Calculated properties

Sr4S3 (space group R-3m, no. 166) | DFT (PBEsol) | compression modulus 38 GPa
Mo2RuSe4 (space group P-1, no. 2) | r2SCAN meta-GGA | a 6.706 angstrom | cell length b 6.711 angstrom | c-axis length 6.815 angstrom
Hf3Zn3N (space group Fd-3m, no. 227), In incorporated on the Hf sublattice (In_Hf), 1-in-12 replacement | r2SCAN meta-GGA | N(E) within ~0.4 eV of EF 0.511 states/eV per atom
Al2BP2As (space group P3m1, no. 156), Si incorporated on the As sublattice (Si_As) (next to 4 Al), 1-in-8 replacement | DFT-LDA (remark: doubtful: the moment doesn't fit the electron count, so bands are partly filled on this k-mesh) | total magnetic moment per cell 0.556 μB | largest atomic spin magnetic moment 0.087 μB
C3N (space group Cmmm), Si substituting for C (site 2 of 2), 1 in 24 | rVV10 | a 4.379 angstrom | cell length b 7.573 angstrom | c-axis length 6.323 angstrom | mean dopant-site bond length (CN = 3) 1.691 angstrom | change in average atomic volume 4.795 %
Ti5Zn2Al (100) surface (space group I4/mmm, no. 139), 9.9-Å-thick slab | r2SCAN meta-GGA | theoretical energy gap 0.00 eV
La2Cr2C3 (space group C2/m, no. 12), neutral H interstitial (H_i), 28-atom host supercell | r2SCAN meta-GGA | max. displacement of host atoms 0.093 angstrom
Cu2MoSe4 (space group I-42m, no. 121), two-dimensional crystal, 2 monolayers | optPBE-vdW | electron affinity 4.47 eV